Q: What does r2SCAN+rVV10 give for a polar o-phase (Pca21) HfO2 (111) film with 5 layers of metal ions and vacuum on both sides (polar axis along c, 4 H2O adsorbed on each surface per 45 Å² cell) (remark: not checked against measurements)?
A: The separation of cation layers 1 and 2 (layer 1 at the face with positive polarization charge) is 2.966 Å, the separation of cation layers 2 and 3 (layer 1 at the face with positive polarization charge) is 2.964 Å, the separation of cation layers 3 and 4 (layer 1 at the face with positive polarization charge) is 2.959 Å and the separation of cation layers 4 and 5 (layer 1 at the face with positive polarization charge) is 2.954 Å.

Task: estimate the r2SCAN+rVV10 result for an isolated slab with 6 metal-atom layers built from bulk antipolar Pbca ZrO2 in the (001) orientation (orientation given for a 10.1 × 5.3 × 5.1 Å bulk cell, uncapped film at its equilibrium in-plane lattice constants, areas referred to the as-cut film) (remark: not checked against measurements).
Answer: cation sublattice layer spacing L1–L2 (L1 at the surface, both faces averaged) 2.511 Å, cation sublattice layer spacing L2–L3 (L1 at the surface, both faces averaged) 2.550 Å and cation sublattice layer spacing L3–L4 (L1 at the surface, both faces averaged) 2.546 Å

Q: What does r2SCAN+rVV10 give for a polar o-phase (Pca21) Hf0.5Zr0.5O2 (111) film with 5 layers of metal ions and vacuum on both sides (polarization along c, alternating Hf and Zr planes, 1 O per 45 Å² cell on each surface replaced by 2 Cl each) (remark: not checked against measurements; it may have no barrier to the lower form; only metastable)?
A: The separation of cation layers 1 and 2 (layer 1 at the face with positive polarization charge) is 2.978 Å, the separation of cation layers 2 and 3 (layer 1 at the face with positive polarization charge) is 2.963 Å, the separation of cation layers 3 and 4 (layer 1 at the face with positive polarization charge) is 2.976 Å and the separation of cation layers 4 and 5 (layer 1 at the face with positive polarization charge) is 2.985 Å.